gaseous LuMe⁺, doublet, cation of: methyllutetium by ωB97X-D3(BJ) -> Hirshfeld charge on the Lu atom 1.13 e, Hirshfeld charge on the methyl ligand -0.13 e, Hirshfeld spin population on the Lu atom 0.93, Hirshfeld spin population on the methyl ligand 0.07
clean Mo(110), surface Mo atom (bonded to 10 Mo, and to N and Hf of the adsorbate; 0.2 Å above the adsorbate-free surface's top heavy atom) beside the adsorbed product of the step Hf(NMe2)4 → Hf(NMe2)3* + NMe2*, surface coverage 0.89 nm⁻² by r²SCAN+rVV10 (remark: the product may have lower forms) -> shortest bond length Mo-Mo 2.65 Å, longest bond length Mo-Mo 3.25 Å, bond length Mo-N (to the adsorbate) 2.26 Å, bond length Mo-Hf (to the adsorbate) 3.49 Å
the gas-phase ligand exchange TaCl5 + AlH3 → TaHCl4 + AlH2Cl by PBE0-D3(BJ)//ωB97X-D3(BJ) (remark: not checked against measurements) -> reaction enthalpy at 298 K -41.7 kJ/mol
Si(100)-(2×1), with one H on each dimer atom, etch step (*Ge)2(*GeH)SiF + HF(g) + H2O(g) → (*Ge)(*GeH)SiF2 + *GeH + H2O(g) (HF breaking the Si-Ge back bond, with H2O as the proton's relay; Ge in place of three of the site's Si neighbours), 1.18 nm² cell by r²SCAN+rVV10 (remark: not checked against measurements) -> co-adsorption energy of both molecules before reaction (negative if bound) -0.90 eV, reaction energy (from the separated reactants to the separated products) -0.76 eV, reaction energy (from the separated reactants to the adsorbed products, before desorption) -1.11 eV, desorption energy of the gaseous product 0.34 eV
Zr3Te in I-4, r2SCAN-optimized geometry by GGA-PBEsol -> ballistic conductance per area (across the (001) plane) 0.173 ×10¹⁵ S/m², ballistic conductance per area (across the (100) plane) 0.178 ×10¹⁵ S/m², ballistic conductance per area (across the (110) plane) 0.184 ×10¹⁵ S/m², ballistic conductance per area (across the (101) plane) 0.180 ×10¹⁵ S/m², ballistic conductance per area (across the (111) plane) 0.184 ×10¹⁵ S/m²
H atom transfer from adsorbed CHNH2 to the Si-terminated NiSi2(111) surface, leaving CHNH* by harmonic transition-state theory on r²SCAN+rVV10//rev-vdW-DF2 (remark: the same calculation in rev-vdW-DF2 missed its lab check on barriers) -> log10 of the forward rate constant in s⁻¹ (200 °C) 6.3, log10 of the forward rate constant in s⁻¹ (300 °C) 7.4, log10 of the forward rate constant in s⁻¹ (400 °C) 8.2, log10 of the backward rate constant in s⁻¹ (300 °C, per site at unit coverages) 6.2
isolated neutral Mn–Mo atom pair, lowest electronic state found, interaction energy divided by the bare nuclear Coulomb repulsion by scalar-relativistic r²SCAN (remark: not checked against measurements) -> screening function (2 Å apart) -4.69e-05, screening function (2.2 Å apart) -0.000100
rock salt Al0.67Sc0.33N with B on 8.33% of the cation sites, stress-free, one quasi-random Al28Sc16B4N48 cell by r²SCAN (remark: the same calculation in r2SCAN+rVV10 missed its lab check) -> energy relative to the wurtzite phase 198.7 meV per formula unit
Pca21-Hf0.75Zr0.25O2 90° domain wall (head-to-tail, (011) plane), a twin that exchanges b and c, by the operation (a,c,-b), cations ordered with one Zr in each 12-atom cell by r²SCAN+rVV10 -> mean bond length of Zr (inside a domain) 2.158 Å, mean bond length of Hf (inside a domain) 2.143 Å, mean bond length of Zr (at the wall) 2.193 Å, mean bond length of Hf (at the wall) 2.150 Å, mean bond length of Hf (at the moving wall's transition state) 2.164 Å, mean bond length of Zr (at the moving wall's transition state) 2.207 Å
gas-phase dissociative electron attachment e⁻ + MeSO3H → CH2SO2OH + H⁻, parent molecule: methanesulfonic acid by ωB97M-V//ωB97X-D3(BJ) (remark: not checked against measurements) -> thermochemical threshold energy at 0 K 3.69 eV
amorphous InGaZnO4 of low density (5.53 g/cm³), Ga atom (bonded to 5 O; 3.38 Å from the defect) at interstitial H (charge -1; as H on metal; nearest metals Zn at 1.8 Å, In at 1.9 Å, Ga at 2.6 Å, Zn at 2.7 Å and Ga at 3.4 Å) by r²SCAN (remark: not checked against measurements; a learned potential made the glass; usually not the lowest form at this charge; without the cell's charged background, about 0.2 eV higher per unit of positive charge; with the core hole its sign may differ) -> initial-state Ga 1s binding-energy shift (relative to its element's mean in the defect-free film) 0.42 eV, initial-state Ga 1s binding-energy shift (relative to the same atom without the defect) -0.01 eV
reaction RhCp(CO)* → Rh(CO)* + (Cp)* on Si-terminated MnP-type RhSi(011) (axes b < a < c) by rev-vdW-DF2 (remark: this method puts whole depositions too far uphill) -> reaction energy (each species adsorbed separately) 0.29 eV
V3CAs in Cmcm, r2SCAN cell and atomic positions, with b > c > a by LAK + Boltzmann transport with a constant mean free path (remark: the same calculation in r2SCAN missed its lab check) -> apparent carrier density from the size of the mean Hall coefficient at 295 K 3.93 ×10²² cm⁻³, Hall mobility at 295 K per nm of mean free path 1.26 cm²/(V s)
non-crystalline Al2O3 with 7.2 surface OH groups per square nanometer, H2 adsorbed on a full inhibitor layer of (dimethylamino)trimethylsilane (bound by SiMe3(NMe2) + H* → SiC3H9* + C2H7N; 2.7 per nm²), cell footprint 1.11 nm² by ωB97M-V//r²SCAN+rVV10 (remark: r2SCAN+rVV10 missed its lab check on layers' densities and losses; one patch of a glass that a learned potential made; the slab has a lower form) -> molecular adsorption energy (negative if bound) -0.13 eV
splitting of chemisorbed CH3NCH into adsorbed CH2NCH and a hydrogen adatom on Al-terminated θ-CuAl2(001) by harmonic transition-state theory on rev-vdW-DF2 (remark: this method missed its lab check on barriers) -> log10 of the forward rate constant in s⁻¹ (200 °C) 4.0, log10 of the forward rate constant in s⁻¹ (300 °C) 5.4, log10 of the forward rate constant in s⁻¹ (400 °C) 6.4, log10 of the backward rate constant in s⁻¹ (300 °C, per site at unit coverages) 8.2
In-Ga-Zn oxide (amorphous, 4:2:3 metal atomic ratio), 11 O atoms (those within 4 Å of the defect) at an O vacancy (charge +2; the missing O was bonded to 4 In; nearest metals In at 2.3 Å, In at 2.3 Å, In at 2.6 Å, In at 2.6 Å and In at 3.3 Å) by r²SCAN (remark: not checked against measurements; a learned potential made the glass; without the cell's charged background, about 0.2 eV higher per unit of positive charge) -> mean initial-state O 1s binding-energy shift (relative to the same atoms without the defect) 0.33 eV